DFT results

Task: estimate the PBEsol result for AuLuO2 (space group P6_3/mmc, hexagonal).
Answer: volume 15.4 Å³/atom

Task: estimate the r2SCAN result for CGe3Pb4 (space group P-4m2, tetragonal) (-3% (001) biaxial strain).
Answer: lattice constant a 4.163 Å, lattice constant c 12.74 Å, density 7.958 g/cm³, mean distance to the nearest neighbour 2.583 Å, shortest distance from C to its first shell of neighbours 2.416 Å and longest distance from C to its first shell of neighbours 2.416 Å

Q: What does HSE03+SOC give for Al3Ca3CoCu2Sr3 (space group Cm, monoclinic) (pressurized to 0.5 GPa)?
A: The density of states within about 0.4 eV of the Fermi level is 0.760 states/eV per atom.

Q: What does vdW-DF3-opt1 give for MgTiIrGa (space group F-43m)?
A: The theoretical band gap is 1.02 eV.